With rVV10, we obtain for ZrPtS4 in P2/c (remark: doubtful: it relaxed to a cell whose proportions differ from the given one's by over 8%) a ΔE relative to the P2/m configuration of -10.93 meV per atom. Calculations on InSbSe4 in P2/c with MACE-MPA-0 (machine-learned potential) (remark: doubtful: it includes the strain energy of another functional's geometry) yield a ΔE relative to the P2/m configuration of -6.446 meV per atom.